Simulation summary

HfNbMo4 (Cmmm) | r²SCAN | Drude plasma energy ħΩ_p 6.23 eV | Fermi velocity v$_{F}$ (rms) 7.23 ×10⁵ m/s | ρ·λ 9.43 ×10⁻¹⁶ Ω m² | smallest principal plasma frequency 4.91 eV | largest principal value of ω$_{p}$ 6.83 eV | best-axis ρλ 7.95 ×10⁻¹⁶ Ω m²
La3Ni2Ga3 (P-62m) | r²SCAN | Drude plasma energy ħΩ_p 3.57 eV | Fermi velocity v$_{F}$ (rms) 3.75 ×10⁵ m/s | ρ·λ 15.1 ×10⁻¹⁶ Ω m² | smallest principal plasma frequency 2.54 eV | largest principal value of ω$_{p}$ 5.04 eV | best-axis ρλ 7.48 ×10⁻¹⁶ Ω m²
La$_{2}$Rh$_{4}$GaP$_{3}$ (No. 115) | r²SCAN | Drude plasma energy ħΩ_p 3.33 eV | Fermi velocity v$_{F}$ (rms) 3.29 ×10⁵ m/s | ρ·λ 16.1 ×10⁻¹⁶ Ω m² | smallest principal plasma frequency 1.87 eV | largest principal value of ω$_{p}$ 3.85 eV | best-axis ρλ 12.1 ×10⁻¹⁶ Ω m²
ordered Hf$_{2}$BiSb$_{0.5}$As$_{0.5}$ (No. 164) | r²SCAN | Drude plasma energy ħΩ_p 2.37 eV | Fermi velocity v$_{F}$ (rms) 4.09 ×10⁵ m/s | ρ·λ 39.0 ×10⁻¹⁶ Ω m² | smallest principal plasma frequency 1.98 eV | largest principal value of ω$_{p}$ 2.55 eV | best-axis ρλ 33.9 ×10⁻¹⁶ Ω m²
PtCu$_{5}$ (No. 8) | r²SCAN | Drude plasma energy ħΩ_p 6.59 eV | Fermi velocity v$_{F}$ (rms) 7.92 ×10⁵ m/s | ρ·λ 9.25 ×10⁻¹⁶ Ω m² | smallest principal plasma frequency 6.26 eV | largest principal value of ω$_{p}$ 6.88 eV | best-axis ρλ 8.74 ×10⁻¹⁶ Ω m²
Y$_{6}$Co$_{2}$Al (No. 71) | r²SCAN | Drude plasma energy ħΩ_p 1.55 eV | Fermi velocity v$_{F}$ (rms) 1.80 ×10⁵ m/s | ρ·λ 40.4 ×10⁻¹⁶ Ω m² | smallest principal plasma frequency 1.26 eV | largest principal value of ω$_{p}$ 1.81 eV | best-axis ρλ 31.8 ×10⁻¹⁶ Ω m²
YCo$_{2}$As$_{2}$ (No. 129) | r²SCAN | Drude plasma energy ħΩ_p 3.98 eV | Fermi velocity v$_{F}$ (rms) 4.57 ×10⁵ m/s | ρ·λ 15.0 ×10⁻¹⁶ Ω m² | smallest principal plasma frequency 2.44 eV | largest principal value of ω$_{p}$ 4.56 eV | best-axis ρλ 11.5 ×10⁻¹⁶ Ω m²
ScRuGa$_{5}$ (No. 123) | r²SCAN | Drude plasma energy ħΩ_p 4.92 eV | Fermi velocity v$_{F}$ (rms) 6.95 ×10⁵ m/s | ρ·λ 14.5 ×10⁻¹⁶ Ω m² | smallest principal plasma frequency 4.65 eV | largest principal value of ω$_{p}$ 5.05 eV | best-axis ρλ 13.4 ×10⁻¹⁶ Ω m²